Within r2SCAN+rVV10, the reaction Si-C + CH3OH → Si-OCH3 + H-C of one molecule with one Si-C bond in SiBCN (amorphous, 8 at% H, model formula Si$_{28}$B$_{24}$N$_{54}$C$_{8}$H$_{10}$) (at one 1.81 Å bond picked as typical, with the attacked Si bonded to 2 N and 2 C, and the leaving C to 2 B and 2 Si at angles of 81°, 104° and 132° to the bond) (remark: the glass is a bond-switching model; this glass's gap and easiest reactions may be those of defects) is found to have a ZPVE contribution to the reactant-complex energy (w.r.t. the infinitely separated molecule and glass) of 0.06 eV.

The reaction Si-Si + H2S → Si-SH + H-Si of one molecule with one Si-Si bond in hydrogenated amorphous silicon carbide (SiC:H) with 42% H (modelled as Si40C44H60) (at one 2.39 Å bond picked as typical, with the attacked Si bonded to 1 H, 2 C and 1 Si, and the leaving Si to 2 C and 2 Si at angles of 95°, 115° and 130° to the bond) was studied in r2SCAN+rVV10 (remark: the glass is a bond-switching model), where its ZPVE contribution to the reactant-complex energy (w.r.t. the infinitely separated molecule and glass) equals 0.10 eV and its zero-point contribution to the energy of reaction (referenced to the isolated molecule and pristine glass) equals 0.09 eV.